Calculated properties

ωB97M-V/C-PCM//B3LYP-D4 with no outer waters predicts that the aqueous equilibrium [Rh(H2O)6]³⁺ + C3H3N2⁻ ⇌ [Rh(C3H4N2)(OH)(H2O)4]²⁺ + H2O (ligand, in any protonation state: pyrazole) (remark: the same calculation in ωB97M-V/SMD missed its lab check) has a log10 K_assoc at T = 25 °C of 44.7. PBE0-D3(BJ)/SMD//B3LYP-D4 with no outer waters predicts that the reaction of [Ge(H2O)4]²⁺ with H3SiO4⁻ in water to give [Ge(H3SiO4)(H2O)3]⁺ and H2O (ligand, in any protonation state: silicate) (remark: the same calculation in ωB97M-V/SMD missed its lab check; the method's mean absolute error on like measurements is 10.0 log units) has a log10 K_assoc at T = 25 °C of 24.3. r2SCAN-D4/SMD//B3LYP-D4 with no outer waters gives the aqueous equilibrium [Ti(H2O)6]³⁺ + NH2OH ⇌ [Ti(NH2OH)(H2O)5]³⁺ + H2O (ligand, in any protonation state: hydroxylamine) (remark: the same calculation in ωB97M-V/SMD missed its lab check; the method's mean absolute error on like measurements is 10.1 log units) a log10 K_assoc at T = 25 °C of 7.9. LC-ωPBE-D3(BJ)/SMD//B3LYP-D4 with no outer waters gives Cu(C5H7O2)(H2O)(aq) + C5H7O2⁻ = Cu(C5H7O2)2⁻ + H2O (ligand, in any protonation state: acetylacetonate) (remark: the same calculation in ωB97M-V/SMD missed its lab check; the method's mean absolute error on like measurements is 10.4 log units) a log10 K_assoc at T = 25 °C of 7.0. LC-ωPBE-D3(BJ)/SMD//B3LYP-D4 with no outer waters predicts that the aqueous equilibrium [Sc(SO4)(H2O)5]⁺ + SO4²⁻ ⇌ [Sc(SO4)2(H2O)4]⁻ + H2O (ligand, in any protonation state: sulfate) (remark: the same calculation in ωB97M-V/SMD missed its lab check; the method's mean absolute error on like measurements is 10.4 log units) has a log10 K_assoc at T = 25 °C of 11.5. ωB97M-V/SMD//B3LYP-D4 with 12 explicit outer waters predicts that the aqueous equilibrium [Zn(C3H4N2)2(H2O)4]²⁺ + C3H4N2 ⇌ [Zn(C3H4N2)3(H2O)3]²⁺ + H2O (ligand, in any protonation state: imidazole) (remark: this method missed its lab check; the method's mean absolute error on like measurements is 2.5 log units) has a log10 K_assoc at T = 25 °C of 3.3 and a standard Gibbs energy of reaction (ΔrG°) at 25 °C of -19.0 kJ mol⁻¹. ωB97M-V/C-PCM//B3LYP-D4 with no outer waters gives the aqueous equilibrium [Sc(H3SiO4)(H2O)5]²⁺ + H3SiO4⁻ ⇌ [Sc(H3SiO4)2(H2O)4]⁺ + H2O (ligand, in any protonation state: silicate) (remark: the same calculation in ωB97M-V/SMD missed its lab check) a log10 K_assoc at T = 25 °C of 22.0. ωB97M-V/SMD//B3LYP-D4 with 12 explicit outer waters gives the reaction [VO(H2O)5]²⁺ + HPO4²⁻ ⇌ [VO(HPO4)(H2O)4] + H2O in aqueous solution (ligand, in any protonation state: phosphate) (remark: this method missed its lab check; the method's mean absolute error on like measurements is 2.5 log units; a structure keeps a stray imaginary mode) a log10 K_assoc at T = 25 °C of 6.6 and a standard Gibbs energy of reaction (ΔrG°) at 25 °C of -37.4 kJ mol⁻¹. PBE0-D3(BJ)/SMD//B3LYP-D4 with 12 explicit outer waters gives the equilibrium [RhCl3(H2O)3](aq) + Cl⁻(aq) ⇌ [RhCl4(H2O)2]⁻(aq) + H2O (remark: the same calculation in ωB97M-V/SMD missed its lab check; the method's mean absolute error on like measurements is 3.3 log units) a log10 K_assoc at T = 25 °C of -2.6. ωB97M-V/SMD//B3LYP-D4 with no outer waters predicts that the aqueous equilibrium [Ce(C6H4O2)2(H2O)4]⁻ + C6H4O2²⁻ ⇌ [Ce(C6H4O2)2(C6H5O2)(OH)]³⁻ + 3 H2O (ligand, in any protonation state: catecholate) (remark: this method missed its lab check; the method's mean absolute error on like measurements is 9.3 log units) has a log10 K_assoc at T = 25 °C of 14.1 and a standard Gibbs energy of reaction (ΔrG°) at 25 °C of -80.6 kJ mol⁻¹. r2SCAN-D4/SMD//B3LYP-D4 with 12 explicit outer waters gives the formation of [Al(C3H2O4)3]³⁻ and 2 H2O from [Al(C3H2O4)2(H2O)2]⁻ and C3H2O4²⁻ in water (ligand, in any protonation state: malonate) (remark: the same calculation in ωB97M-V/SMD missed its lab check; the method's mean absolute error on like measurements is 2.9 log units) a log10 K_assoc at T = 25 °C of -3.6. PBE0-D3(BJ)/SMD//B3LYP-D4 with no outer waters predicts that [Co(H2O)6]²⁺ + C7H4O3²⁻ = [Co(C7H4O3)(H2O)4] + 2 H2O (aqueous) (ligand, in any protonation state: salicylate) (remark: the same calculation in ωB97M-V/SMD missed its lab check; the method's mean absolute error on like measurements is 10.0 log units) has a log10 K_assoc at T = 25 °C of 19.2. PBE0-D3(BJ)/SMD//B3LYP-D4 with no outer waters predicts that the complexation equilibrium [Ru(C3H2O4)(H2O)4](aq) + C3H2O4²⁻(aq) ⇌ [Ru(C3H2O4)2(H2O)2]²⁻(aq) + 2 H2O (ligand, in any protonation state: malonate) (remark: the same calculation in ωB97M-V/SMD missed its lab check; the method's mean absolute error on like measurements is 10.0 log units) has a log10 K_assoc at T = 25 °C of 11.0. ωB97M-V/SMD//B3LYP-D4 with 12 explicit outer waters predicts that the aqueous equilibrium [Ce(H2O)9]⁴⁺ + NO3⁻ ⇌ [Ce(NO3)(H2O)8]³⁺ + H2O (ligand, in any protonation state: nitrate) (remark: this method missed its lab check; the method's mean absolute error on like measurements is 2.5 log units) has a log10 K_assoc at T = 25 °C of -0.6 and a standard Gibbs energy of reaction (ΔrG°) at 25 °C of 3.4 kJ mol⁻¹. r2SCAN-D4/SMD//B3LYP-D4 with 12 explicit outer waters gives [Cd(CH2N5)(H2O)5]⁺(aq) + CH2N5⁻(aq) ⇌ [Cd(CH2N5)2(H2O)4](aq) + H2O (ligand, in any protonation state: 5-aminotetrazolate) (remark: the same calculation in ωB97M-V/SMD missed its lab check; the method's mean absolute error on like measurements is 2.9 log units) a log10 K_assoc at T = 25 °C of 1.3. r2SCAN-D4/SMD//B3LYP-D4 with no outer waters gives the aqueous complexation reaction [V(H2O)6]³⁺ + H3SiO4⁻ = [V(H3SiO4)(H2O)5]²⁺ + H2O (ligand, in any protonation state: silicate) (remark: the same calculation in ωB97M-V/SMD missed its lab check; the method's mean absolute error on like measurements is 10.1 log units) a log10 K_assoc at T = 25 °C of 22.6. DLPNO-CCSD(T)/CBS//B3LYP-D4 plus ωB97M-V/SMD solvation with no outer waters predicts that [Pt(CH3N5)(OH)(H2O)2]⁺(aq) + CH2N5⁻(aq) ⇌ [Pt(CH2N5)2(H2O)2](aq) + H2O (ligand, in any protonation state: 5-aminotetrazolate) (remark: the same calculation in ωB97M-V/SMD missed its lab check; the method's mean absolute error on like measurements is 9.5 log units) has a log10 K_assoc at T = 25 °C of 14.2. ωB97M-V/SMD//B3LYP-D4 with no outer waters predicts that the aqueous equilibrium [Ru(SO4)(H2O)5] + SO4²⁻ ⇌ [Ru(SO4)2(H2O)4]²⁻ + H2O (ligand, in any protonation state: sulfate) (remark: this method missed its lab check; the method's mean absolute error on like measurements is 9.3 log units; a structure keeps a stray imaginary mode) has a log10 K_assoc at T = 25 °C of 8.0 and a standard Gibbs energy of reaction (ΔrG°) at 25 °C of -45.6 kJ mol⁻¹. PBE0-D3(BJ)/SMD//B3LYP-D4 with no outer waters gives Ag(CH2N5)(H2O)(aq) + CH2N5⁻ = Ag(CH2N5)2⁻ + H2O (ligand, in any protonation state: 5-aminotetrazolate) (remark: the same calculation in ωB97M-V/SMD missed its lab check; the method's mean absolute error on like measurements is 10.0 log units) a log10 K_assoc at T = 25 °C of 7.9. r2SCAN-D4/SMD//B3LYP-D4 with 12 explicit outer waters gives the substitution of NH2OH for H2O in aqueous [Zn(NH2OH)2(H2O)4]²⁺ to form [Zn(NH2OH)3(H2O)3]²⁺ (ligand, in any protonation state: hydroxylamine) (remark: the same calculation in ωB97M-V/SMD missed its lab check; the method's mean absolute error on like measurements is 2.9 log units; a structure keeps a stray imaginary mode) a log10 K_assoc at T = 25 °C of 1.2. r2SCAN-D4/SMD//B3LYP-D4 with 12 explicit outer waters gives the aqueous complexation reaction [In(H2O)6]³⁺ + C3H6NO2⁻ = [In(C3H7NO2)(OH)(H2O)4]²⁺ + H2O (ligand, in any protonation state: L-alaninate) (remark: the same calculation in ωB97M-V/SMD missed its lab check; the method's mean absolute error on like measurements is 2.9 log units; a structure keeps a stray imaginary mode) a log10 K_assoc at T = 25 °C of 9.4. PBE0-D3(BJ)/SMD//B3LYP-D4 with 12 explicit outer waters gives the substitution of C7H6N2 for H2O in aqueous [Cu(H2O)6]²⁺ to form [Cu(C7H6N2)(H2O)5]²⁺ (ligand, in any protonation state: benzimidazole) (remark: the same calculation in ωB97M-V/SMD missed its lab check; the method's mean absolute error on like measurements is 3.3 log units) a log10 K_assoc at T = 25 °C of 5.6. PBE0-D3(BJ)/SMD//B3LYP-D4 with 12 explicit outer waters gives the formation of [Ce(C2O4)3(H2O)2]³⁻ and 2 H2O from [Ce(C2O4)2(H2O)4]⁻ and C2O4²⁻ in water (ligand, in any protonation state: oxalate) (remark: the same calculation in ωB97M-V/SMD missed its lab check; the method's mean absolute error on like measurements is 3.3 log units) a log10 K_assoc at T = 25 °C of 4.8. PBE0-D3(BJ)/SMD//B3LYP-D4 with 12 explicit outer waters predicts that the reaction [Y(C6H4O2)(H2O)6]⁺ + C6H4O2²⁻ ⇌ [Y(C6H4O2)2(H2O)4]⁻ + 2 H2O in aqueous solution (ligand, in any protonation state: catecholate) (remark: the same calculation in ωB97M-V/SMD missed its lab check; the method's mean absolute error on like measurements is 3.3 log units) has a log10 K_assoc at T = 25 °C of 7.7. ωB97M-V/SMD//B3LYP-D4 with 12 explicit outer waters predicts that I⁻ coordination to aqueous [FeI(H2O)5]²⁺ forming [FeI2(H2O)4]⁺ and releasing H2O (remark: this method missed its lab check; the method's mean absolute error on like measurements is 2.5 log units) has a log10 K_assoc at T = 25 °C of -4.8 and a standard Gibbs energy of reaction (ΔrG°) at 25 °C of 27.3 kJ mol⁻¹. ωB97M-V/SMD//B3LYP-D4 with no outer waters predicts that the aqueous equilibrium [Ce(H2O)9]⁴⁺ + C10H12N2O8⁴⁻ ⇌ [Ce(C10H12N2O8)(H2O)2] + 7 H2O (ligand, in any protonation state: ethylenediaminetetraacetate) (remark: this method missed its lab check; the method's mean absolute error on like measurements is 9.3 log units) has a log10 K_assoc at T = 25 °C of 72.7 and a standard Gibbs energy of reaction (ΔrG°) at 25 °C of -414.8 kJ mol⁻¹. r2SCAN-D4/SMD//B3LYP-D4 with no outer waters predicts that the aqueous equilibrium [Fe(H2O)6]³⁺ + C9H6NO⁻ ⇌ [Fe(C9H6NO)(H2O)4]²⁺ + 2 H2O (ligand, in any protonation state: 8-hydroxyquinolinate) (remark: the same calculation in ωB97M-V/SMD missed its lab check; the method's mean absolute error on like measurements is 10.1 log units; a ligand is largely a radical, so the oxidation state is only formal) has a log10 K_assoc at T = 25 °C of 33.3.